Calculated properties

the reaction Ru(CH3)Cp(CO)2* → Ru(CH3)Cp(CO)* + CO* on Ru(0001) precovered with 1.9 (Cp) per nm², 1.59 nm² cell by optB88-vdW//rev-vdW-DF2 (remark: the same calculation in rev-vdW-DF2 missed its lab check on clean surfaces' barriers; the clean surface's value is doubtful) => change in transition-state energy from the clean surface, with both energies relative to the gas 0.02 eV
the reaction MoO2(acac)2* → MoO(acac)2* + O* on Mo(321) precovered with 5.4 CH3 per nm², 1.67 nm² cell, acac: acetylacetonate by r2SCAN+rVV10//rev-vdW-DF2 (remark: the same calculation in rev-vdW-DF2 missed its lab check on clean surfaces' barriers; the barrier may be far too high, as the path may not begin at the reactant's lowest pose; the layer rearranges into a higher form than its reference, and a lower one may exist; the search may have missed a lower arrangement of the layer; the clean surface was searched harder than the layer; it binds differently on the clean surface) => change in transition-state energy from the clean surface, with both energies relative to the gas 3.45 eV
reaction Ni(CH2CHCH2)(Cp)* → Ni(cyclo[CCHCHCHCH])(CH2CHCH2)* + H* on Ni-terminated δ-Ni2Si(100) (axes b < a < c) precovered with 2.9 N(CH3)2 per nm², cell cross-section 1.05 nm^2 by optB88-vdW//rev-vdW-DF2 (remark: the same calculation in rev-vdW-DF2 missed its lab check on clean surfaces' barriers; the layer rearranges into a higher form than its reference, and a lower one may exist; it binds differently on the clean surface) => change in transition-state energy from the clean surface, with both energies relative to the gas 1.29 eV
the reaction Rh(acac)(CO)2* → Rh(CH3C(O)CHC(CH2)O)(CO)2* + H* on Rh(111) precovered with 11.4 Al per nm², 1.57 nm² cell, acac: acetylacetonate by optB88-vdW//rev-vdW-DF2 (remark: the same calculation in rev-vdW-DF2 missed its lab check on clean surfaces' barriers; the layer has a lower arrangement that the search missed; the surface itself rearranges; the search may have missed a lower arrangement of the layer; it binds differently on the clean surface; further bonds break past the saddle) => change in transition-state energy from the clean surface, with both energies relative to the gas -0.21 eV
dissociation of adsorbed H2O2 into 2 adsorbed OH on Ir(111) at an O precoverage of 9.7 nm⁻², cell cross-section 1.03 nm^2 by r2SCAN+rVV10//rev-vdW-DF2 (remark: the same calculation in rev-vdW-DF2 missed its lab check on clean surfaces' barriers; a structure isn't fully relaxed; the layer rearranges into a higher form than its reference, and a lower one may exist; the search may have missed a lower arrangement of the layer) => change in transition-state energy from the clean surface, with both energies relative to the gas 0.39 eV
the reaction SiHCl3* → SiHCl2* + Cl* on Si-terminated TaSi2(10-12) precovered with 6.5 I per nm², 1.53 nm² cell by rev-vdW-DF2 (remark: this method missed its lab check on clean surfaces' barriers; the surface itself rearranges; the layer rearranges into a higher form than its reference, and a lower one may exist; the search may have missed a lower arrangement of the layer; it binds differently on the clean surface) => change in transition-state energy from the clean surface, with both energies relative to the gas 2.33 eV
the reaction Ti(N(CH3)2)2Cl2* + H* → Ti(N(CH3)2)2Cl* + HCl* on Si-terminated C54-TiSi2(111) precovered with 13.9 H per nm², 1.36 nm² cell by RPBE//rev-vdW-DF2 (remark: the barrier may be too high, as the path starts above the reactants' lowest state; the surface itself rearranges; the layer rearranges into a higher form than its reference, and a lower one may exist; may include a further rebuilding of the surface; it binds differently on the clean surface) => change in transition-state energy from the clean surface, with both energies relative to the gas 1.10 eV
reaction MoH2Cp2* → MoH2(Cp)* + (Cp)* on Si-terminated tetragonal MoSi2(112) precovered with 4.8 CH3 per nm², cell cross-section 1.65 nm^2 by rev-vdW-DF2 (remark: this method missed its lab check on clean surfaces' barriers; the surface itself rearranges; the layer rearranges into a higher form than its reference, and a lower one may exist; DFT didn't follow the whole path; it binds differently on the clean surface; the clean surface's value is doubtful) => change in transition-state energy from the clean surface, with both energies relative to the gas 2.47 eV
reaction Co(iPr-amd)2* → Co(CH3CH(CH2)NC(CH3)NCH(CH3)CH3)(iPr-amd)* + H* on Co/Si-terminated CoSi(100) precovered with 14.1 Si per nm², 1.56 nm² cell, iPr-amd: N,N'-diisopropylacetamidinate by optB88-vdW//rev-vdW-DF2 (remark: the same calculation in rev-vdW-DF2 missed its lab check on clean surfaces' barriers; the surface itself rearranges; the clean surface was searched harder than the layer; DFT didn't follow the whole path; it binds differently on the clean surface) => change in transition-state energy from the clean surface, with both energies relative to the gas 3.40 eV
the reaction SiHCl3* → SiHCl2* + Cl* on Si-terminated tetragonal WSi2(112) precovered with 14.5 Si per nm², 1.24 nm² cell by rev-vdW-DF2 (remark: this method missed its lab check on clean surfaces' barriers; the search may have missed a lower arrangement of the layer; the saddle is mainly another motion than the bond's breaking; it binds differently on the clean surface) => change in transition-state energy from the clean surface, with both energies relative to the gas -0.17 eV
elementary step AlH(CH3)2* → AlH(CH3)* + CH3* on Al3Sc(111) (Al/Sc termination) precovered with 8.6 CH3 per nm², cell cross-section 1.16 nm^2 by rev-vdW-DF2 (remark: this method missed its lab check on clean surfaces' barriers; it binds differently on the clean surface) => change in transition-state energy from the clean surface, with both energies relative to the gas 2.09 eV
elementary step SiH2Cl2* → SiH2Cl* + Cl* on CoSi2(111) (Si termination) with 1,4-diisopropyl-1,4-diazabutadiene pre-adsorbed at 0.7 per nm², 1.49 nm² cell, iPr-dad: 1,4-diisopropyl-1,4-diazabutadiene by optB88-vdW//rev-vdW-DF2 (remark: the same calculation in rev-vdW-DF2 missed its lab check on clean surfaces' barriers; the clean surface was searched harder than the layer; the clean surface's cell may differ in width; it binds differently on the clean surface) => change in transition-state energy from the clean surface, with both energies relative to the gas -0.32 eV